First-principles data

Compound	Space group	System	Method	Remark	Result
A15 AuTa3	-	vanadium substituting for Ta, 1 in 24	DFT (r2SCAN)	-	electronic density of states near the Fermi level (within about 0.4 eV) 1.015 states/eV per atom; spin polarization near the Fermi level 5.58 %; total spin moment per cell 5.329 μ_B; largest local spin magnetic moment μ_spin 1.484 μ_B
BeP2	P4_12_12, no. 92	-	DFT (r2SCAN)	-	heat of formation -0.38 eV/atom
Sr2As	I4/mmm, no. 139	(100) facet, 4.8 Å film	r2SCAN+D4	-	workfunction 2.13 eV
Cs2SiH6	Fm-3m, no. 225	(110) facet, 8.9 Å film	PET-MAD-S 1.6 (machine-learned potential)	-	surface energy 0.19 J m⁻²
GaMn4Ti	F-43m, no. 216	-	DFT (PBEsol)	-	mean atomic volume 11.9 Å³ per atom
AlIn2As2Sb	Cm, no. 8	(010) facet, 10.8 Å film	TPSS	-	electron affinity χ 3.99 eV
MgLaSn	P63/mmc	neutral Mg vacancy, 36-atom cell, from the pure elements	DFT (r2SCAN)	doubtful: it includes the strain energy of another functional's geometry	ΔEf 0.73 eV
CuTa3	Pm-3n, no. 223	-	DFT (r2SCAN)	-	a-axis length 5.097 Å
AlRu2W	Fm-3m, no. 225	neutral Ru on the Al site (Ru_Al), 32-atom cell	SG4	-	electronic density of states near the Fermi level (within about 0.4 eV) 0.805 states/eV per atom
SrBa2O3	Immm, no. 71	-	DFT-LDA	-	mean atomic volume 18.9 Å³ per atom
ScYN2	C2, no. 5	neutral Sc vacancy (V_Sc) (site 3 of 3), 36-atom cell	BLYP	doubtful: the moment doesn't fit the electron count, so bands are partly filled on this k-mesh	total spin moment per cell 1.653 μ_B; largest local spin magnetic moment μ_spin 0.250 μ_B
CsAgF3	Cmmm	neutral Cs vacancy, 30-atom cell	r2SCAN+SOC	-	electronic density of states near the Fermi level (within about 0.4 eV) 0.246 states/eV per atom